First-principles data

When the ring-to-chain isomerization of adsorbed C6 on Ru(0001) (chain-C6: a chain of bare carbon atoms, ring-C6: a ring of bare carbon atoms) is calculated with RPBE//rev-vdW-DF2, the activation barrier relative to the adsorbed reactant is 0.80 eV. We ran RPBE//rev-vdW-DF2 on the dissociation of adsorbed SiHCl₂ into adsorbed SiCl₂ and H on Rh(111) (remark: the saddle is mainly another motion than the bond's breaking) and found that its activation barrier relative to the adsorbed reactant is 0.06 eV. When the dissociation of adsorbed MoF₂ into adsorbed MoF and F on Mo(321) is calculated with r2SCAN+rVV10//rev-vdW-DF2 (remark: the same calculation in rev-vdW-DF2 missed its lab check; the top lies below the separated reactants or products), the activation barrier relative to the adsorbed reactant is -0.02 eV. We ran RPBE//rev-vdW-DF2 on the reaction Ir(C2H4)2(acac)* → Ir(C2H4)(acac)* + C2H4* on Ir(111) (acac: acetylacetonate) (remark: it probably has a faster way to split; DFT didn't follow the whole path; the reactant is unbound in this method, so this means little) and found that its activation barrier relative to the adsorbed reactant is 0.54 eV. When the COH_ads → OH_ads + C_ads step on Si-terminated TiSi₂(111) with the C54 structure is calculated with rev-vdW-DF2 (remark: this method missed its lab check), the activation barrier relative to the adsorbed reactant is 0.24 eV. When the reaction Ti(N(CH3)2)3(Cp)* → Ti(cyclo[CCHCHCHCH])(N(CH3)2)3* + H* on Al-terminated Al3Ti(110) is calculated with RPBE//rev-vdW-DF2 (remark: the reactant is unbound in this method, so this means little), the activation barrier relative to the adsorbed reactant is 1.76 eV. We ran optB88-vdW//rev-vdW-DF2 on the reaction CuI* → Cu* + I* on Cu(111) (remark: the same calculation in rev-vdW-DF2 missed its lab check) and found that its activation barrier relative to the adsorbed reactant is 0.12 eV and its transition-state level on the energy profile, with the gas-phase reactant as zero is -2.49 eV. When the elementary step CH₃NH₂* → CH₂NH₂* + H* on Si-terminated MoSi₂(101̄1) (hexagonal phase) is calculated with RPBE//rev-vdW-DF2, the activation barrier relative to the adsorbed reactant is 1.69 eV and the transition-state level on the energy profile, with the gas-phase reactant as zero is 1.05 eV.